1. a-SiO2 (4.1 OH/nm²), reaction [C2H3O2]* + HfCpCl3 → Cl* + [C2H3O2]Hf(C5H5)Cl2 (HfCpCl3 = trichloro(cyclopentadienyl)hafnium) at a full inhibitor layer of acetic acid (bound by AcOH + OH* → C2H3O2* + H2O; 3.4 per nm²), 1.45 nm² cell, gas at 10 Pa: transition-state theory on HSE06-D3(BJ)//r2SCAN+rVV10 (remark: not checked against measurements; an unconfirmed saddle; one patch of a glass that a learned potential made; the slab has a lower form; with estimated vibrations) log10 of the net rate per site in s⁻¹ at 150 °C, ignoring competing reactions -5.9, log10 of the net rate per site in s⁻¹ at 250 °C, ignoring competing reactions -5.3, log10 of the net rate per site in s⁻¹ at 350 °C, ignoring competing reactions -4.8